compound  space group  case  method  remark  result
Nb3Sr2BaO9  P4/mmm, No. 123  +0.8% (110) biaxial strain  PET-OMat-S (machine-learned potential)  -  energy relative to the unstrained cell 1.413 meV/atom; mean in-plane stress, positive in tension 2.055 GPa
SnTiF8  -  2D form  PW91  -  electron affinity 6.87 eV
SiGe5N8  Pm, No. 6  +1.2% (001) biaxial strain  PBEsol  -  volume 12.4 Å³ per atom
cubic HfPbO3  -  -  r2SCAN  -  energy relative to the Imma structure 27.11 meV/atom
cubic Ag2O  Pn-3m  -  r2SCAN  -  lowest optical phonon at the zone centre (negative if imaginary) 44.99 cm⁻¹
Ti2BiCsO6  P4/mmm, No. 123  -  MACE-MPA-0 (machine-learned potential)  without LO-TO splitting  top optical phonon 735 cm⁻¹
MgSrS2  P4/mmm, No. 123  -  AM05  -  volume 22.9 Å³ per atom
LaBaAgTeO6  F-43m, No. 216  -  r2SCAN+D4  doubtful  hole mass (harmonic mean over directions) 0.763 m_e